Crystal, Symmetry, Functional, Result
Hg₂GeS, "R3m, No. 160", r2SCAN+rVV10, energy above hull 71 meV/atom; cohesive energy 2.23 eV/atom; density 8.27 g/cm³; formation energy with spin-orbit coupling -0.050 eV/atom
Zn6O(BO3)3(OH), R3c, DFT (r2SCAN), energy above hull 12 meV/atom; cohesive energy 4.85 eV/atom; density 3.98 g/cm³